r²SCAN predicts that an O atom (bonded to 2 In and 1 Zn; to 2 In and 2 Zn without the defect; 2.53 Å from the defect) at interstitial H (charge -1; as H on metal; nearest metals Ga at 1.6 Å, Zn at 1.7 Å, In at 2.9 Å, Zn at 3.0 Å and Zn at 3.5 Å) in amorphous form of InGaZnO4 (remark: not checked against measurements; a learned potential made the glass; usually not the lowest form at this charge; includes a lasting rearrangement of the glass; without the cell's charged background, about 0.2 eV higher per unit of positive charge; with the core hole its sign may differ) has an initial-state O 1s binding-energy shift (relative to its element's mean in the defect-free film) of -0.43 eV and an initial-state O 1s binding-energy shift (relative to the same atom without the defect) of -0.09 eV.
HSE06 predicts that polar orthorhombic (Pca2_1) ZrO2, Ce on 12.5% of cation sites, dopants filling adjacent cation planes in turn, planes normal to the polar phase's c axis (cell and ions relaxed to zero stress, Zr28Ce4O64 cell, single-domain state, 1 along the long axis, 3 along P measured from the fluorite phase) (remark: not checked against measurements) has a piezoelectric constant d33 of -1.5 pm/V, a piezoelectric constant d31 of -3.9 pm/V, a piezoelectric constant d32 of -3.1 pm/V, a piezoelectric constant d15 of -3.4 pm/V, a piezoelectric constant d24 of 7.6 pm/V and a piezoelectric constant d33,f of a clamped film (along c) of -3.58 pm/V.
CCSD(T)//ωB97X-D3(BJ) gives the gas-phase dissociative ionization e⁻ + BH2(OH) → BH2⁺ + OH + 2 e⁻ (remark: not checked against measurements) a thermochemical threshold energy at 0 K of 14.69 eV.
PBEsol predicts that N on O's site in a stack of amorphous SiO2 between Mo(110) electrodes with 1.8 more O per nm² (1.5 Å from the electrode's outer plane at interface 1, at a site bonded to 2 Mo + 1 Si, 8.9×10¹³ per cm²) (remark: one site in one model; includes a wider rearrangement of the stack; not checked against measurements) has a formation energy at the electrode's Fermi level (against N2 molecules and O2 molecules) of 1.81 eV.
r²SCAN+rVV10 predicts that a perovskite cell of 8 BaTiO3 units with co-substitution of 1 Ti by Ga and 1 O by F (lowest-energy configuration found, relaxed to zero stress, space group Cm) (remark: not checked against measurements) has a mean bond length of Ba of 2.828 Å, a shortest bond of Ba of 2.762 Å, an effective coordination number of Ba of 11.9, a largest displacement of Ba from its ideal site of 0.11 Å, a mean bond length of Ti of 1.953 Å and a shortest bond of Ti of 1.819 Å.
HSE06-D3(BJ)//r²SCAN+rVV10 gives the etch step (*O)3ZrF + HF(g) → (*O)2ZrF2···*OH (HF adding across the Zr-O back bond; Zr in place of the reacting Si atom) on α-cristobalite SiO2(101) surface with 4.9 single silanols/nm² (A_cell = 1.63 nm²) (remark: not checked against measurements; a lower adsorbed state, with the proton already passed, may exist) an adsorption energy before reaction (negative if bound) of -0.75 eV.
LDA gives anatase (TiO2)_8 containing 3 substitutional Si at Ti positions (SG P2, 1 SQS cell, unstressed, ideal-anatase axes a ≤ b) (remark: the same calculation in r2SCAN+rVV10 missed its lab check) a soft-mode frequency along a of 359 cm-1, a soft-mode frequency along b of 359 cm-1, a soft-mode frequency along c of 227 cm-1, a soft-mode share of the ionic permittivity along a of 0.12, a soft-mode share of the ionic permittivity along b of 0.12 and a soft-mode share of the ionic permittivity along c of 0.17.
harmonic transition-state theory on rev-vdW-DF2 predicts that the dissociation of adsorbed Si2H6 into adsorbed SiH3SiH2 and H on N(CH3)2-precovered Mo(110) (4.5 N(CH3)2 per nm²) (slab cell with a surface area of 1.12 nm²) (remark: this method missed its lab check on clean surfaces' barriers; it may split as it lands; the saddle is mainly another motion than the bond's breaking) has a log10 of the forward rate constant in s⁻¹ (200 °C) of 1.5, a log10 of the forward rate constant in s⁻¹ (300 °C) of 3.1 and a log10 of the forward rate constant in s⁻¹ (400 °C) of 4.3.